| crystal | symmetry | case | theory | remark | result |
|---|---|---|---|---|---|
| tetragonal ZrO₂ | - | Zn_Zr defect | DD-RSH-CAM | this charge state isn't settled | distance from the Zn atom to its nearest neighbour, O (charge +4) 1.92 Å; displacement of the Zn atom from the lattice site (charge +4) 0.74 Å; distance from the Zn atom to its nearest neighbour, O (charge +1) 1.95 Å; displacement of the Zn atom from the lattice site (charge +1) 0.33 Å; distance from the Zn atom to its nearest neighbour, O (charge 0) 1.96 Å; displacement of the Zn atom from the lattice site (charge 0) 0.34 Å |
| β-Ga₂O₃ | C2/m | Znᵢ defect | DFT-HSE06 | - | distance from the Zn atom to its nearest neighbour, O (charge +2) 1.82 Å |
| B-Ta2O5 | C2/c | Zn on Ta's site | DFT-HSE06 | - | distance from the Zn atom to its nearest neighbour, O (charge +3) 1.81 Å; displacement of the Zn atom from the lattice site (charge +3) 1.58 Å; distance from the Zn atom to its nearest neighbour, O (charge +2) 1.82 Å; displacement of the Zn atom from the lattice site (charge +2) 1.47 Å; distance from the Zn atom to its nearest neighbour, O (charge +1) 1.83 Å; displacement of the Zn atom from the lattice site (charge +1) 1.22 Å |
| yttrium aluminum garnet (Y₃Al₅O₁₂) | - | Zn_Y defect | DD-RSH-CAM | - | distance from the Zn atom to its nearest neighbour, O (charge 0) 2.04 Å; displacement of the Zn atom from the lattice site (charge 0) 0.60 Å; distance from the Zn atom to its nearest neighbour, O (charge -1) 2.20 Å; displacement of the Zn atom from the lattice site (charge -1) 0.02 Å |
| monoclinic WO₃ | P2₁/c | Znᵢ defect | DFT-r2SCAN | - | distance from the Zn atom to its nearest neighbour, O (charge +2) 2.05 Å |
| ferroelectric LiNbO3 | R3c | Zn on Nb's site | DFT-HSE06 | this charge state isn't settled | distance from the Zn atom to its nearest neighbour, O (charge -5) 1.99 Å; displacement of the Zn atom from the lattice site (charge -5) 0.02 Å |
| cubic Y₂O₃ | Ia3̄ | Zn_Y defect, on the 24d site with 6 O neighbours at a mean 2.28 Å | DFT-HSE06 | - | distance from the Zn atom to its nearest neighbour, O (charge +2) 2.00 Å; displacement of the Zn atom from the lattice site (charge +2) 0.64 Å; distance from the Zn atom to its nearest neighbour, O (charge +1) 1.96 Å; displacement of the Zn atom from the lattice site (charge +1) 0.59 Å; distance from the Zn atom to its nearest neighbour, O (charge -3) 2.04 Å; displacement of the Zn atom from the lattice site (charge -3) 1.29 Å |
| rutile TiO2 | P42/mnm | Zn on Ti's site | DD-RSH-CAM | this charge state isn't settled | distance from the Zn atom to its nearest neighbour, O (charge +2) 1.90 Å; displacement of the Zn atom from the lattice site (charge +2) 0.33 Å; distance from the Zn atom to its nearest neighbour, O (charge -2) 2.08 Å; displacement of the Zn atom from the lattice site (charge -2) 0.01 Å |
| orthorhombic Si₂ON₂ | Cmc2₁ | Znᵢ defect | DFT-r2SCAN | - | distance from the Zn atom to its nearest neighbour, O (charge 0) 2.53 Å; distance from the Zn atom to its nearest neighbour, O (charge -2) 2.49 Å |
| zircon-type HfSiO₄ | - | Zn_Hf defect | DD-RSH-CAM | this charge state isn't settled | distance from the Zn atom to its nearest neighbour, O (charge +2) 1.85 Å; displacement of the Zn atom from the lattice site (charge +2) 0.63 Å; distance from the Zn atom to its nearest neighbour, O (charge +1) 1.87 Å; displacement of the Zn atom from the lattice site (charge +1) 0.42 Å; distance from the Zn atom to its nearest neighbour, O (charge 0) 2.00 Å; displacement of the Zn atom from the lattice site (charge 0) 0.35 Å |
| ceria (CeO₂) | - | Zn_Ce defect | DD-RSH-CAM | - | distance from the Zn atom to its nearest neighbour, O (charge +1) 2.02 Å; displacement of the Zn atom from the lattice site (charge +1) 0.77 Å; distance from the Zn atom to its nearest neighbour, O (charge 0) 2.03 Å; displacement of the Zn atom from the lattice site (charge 0) 0.58 Å; distance from the Zn atom to its nearest neighbour, O (charge -2) 2.07 Å; displacement of the Zn atom from the lattice site (charge -2) 0.67 Å |
| tetragonal PbTiO3 | P4mm | Zn on Pb's site | DD-RSH-CAM | this charge state isn't settled | distance from the Zn atom to its nearest neighbour, O (charge 0) 2.00 Å; displacement of the Zn atom from the lattice site (charge 0) 0.93 Å; distance from the Zn atom to its nearest neighbour, O (charge -2) 2.78 Å; displacement of the Zn atom from the lattice site (charge -2) 0.27 Å |